According to optB88-vdW//rev-vdW-DF2, HI adsorbed on Ru(0001) precovered with 5.9 I per nm² (1.02 nm² cell) (remark: the same calculation in rev-vdW-DF2 missed its lab check on clean surfaces; an adsorbed state may be short-lived) has a ΔΔE_ads vs. clean surface (positive = weaker binding) of 0.02 eV.

At the optB88-vdW//rev-vdW-DF2 level, CHOH/Mo(110) with 1.7 preadsorbed C6H5C2H5 per nm² (1.75 nm² cell, PhEt: ethylbenzene) (remark: the same calculation in rev-vdW-DF2 missed its lab check on clean surfaces; an adsorbed state may be short-lived; the search may have missed a lower arrangement of the layer; the clean surface's cell may differ in width) shows a ΔΔE_ads vs. clean surface (positive = weaker binding) of 0.09 eV.